Simulation summary

trigonal Li$_{2}$CaO (space group P3m1), no spin by r2SCAN → mass density 1.53 g/cc, atomisation energy per atom 3.54 eV per atom, total density of states (TDOS) at E$_{F}$ 0.25 per eV per atom
orthorhombic ScAlSi (space group Cmcm) by r2SCAN → mass density 3.23 g/cc, E$_{compound}$ − E$_{competing}$ phases 10 meV/atom, atomisation energy per atom 4.71 eV per atom, total density of states (TDOS) at E$_{F}$ 0.30 per eV per atom
cubic Co$_{3}$Ni (space group Pm$\bar{3}$m) by r2SCAN → mass density 9.15 g/cc, E$_{compound}$ − E$_{competing}$ phases 12 meV/atom, atomisation energy per atom 4.69 eV per atom, total density of states (TDOS) at E$_{F}$ 0.72 per eV per atom
orthorhombic Cs$_{2}$CdGeO$_{4}$ (space group Pca2$_{1}$) by r2SCAN+rVV10 → mass density 5.57 g/cc, E$_{compound}$ − E$_{competing}$ phases 4 meV/atom, atomisation energy per atom 4.08 eV per atom
hexagonal Sc$_{5}$Pt$_{2}$Au$_{3}$PbSn$_{2}$Bi$_{2}$ (space group P6$_{3}$mc) by HSE06 → mass density 10.47 g/cc, E$_{compound}$ − E$_{competing}$ phases 137 meV/atom
Dy3GaO6 (space group Cmc21) by r2SCAN → mass density 8.23 g/cc, E$_{compound}$ − E$_{competing}$ phases -3 meV/atom
half-Heusler ScPdSb (space group F-43m) by optB86b-vdW → mass density 7.15 g/cc, E$_{compound}$ − E$_{competing}$ phases -155 meV/atom
fluorite-type CoSi2 (space group Fm-3m) by r2SCAN → mass density 5.09 g/cc, E$_{compound}$ − E$_{competing}$ phases -82 meV/atom, atomisation energy per atom 5.09 eV per atom, total density of states (TDOS) at E$_{F}$ 0.32 per eV per atom; vs expt.: density 5 g/cm³ (cubic), cohesive energy 341.1 kcal/mol (latent heat of sublimation)
rhombohedral YGaTe$_{2}$ (space group R$\bar{3}$m) by r2SCAN+rVV10 → mass density 5.60 g/cc, E$_{compound}$ − E$_{competing}$ phases 92 meV/atom, atomisation energy per atom 4.16 eV per atom
tetragonal SrLaNiO$_{4}$ (space group I4mm) by r2SCANh → mass density 6.44 g/cc, E$_{compound}$ − E$_{competing}$ phases 16 meV/atom
Y3O2NS (space group P63mc) by r2SCAN → mass density 4.83 g/cc, E$_{compound}$ − E$_{competing}$ phases 101 meV/atom, atomisation energy per atom 6.65 eV per atom
CsCuVO4 (space group Pna21) by r2SCAN+U → mass density 4.10 g/cc, E$_{compound}$ − E$_{competing}$ phases 57 meV/atom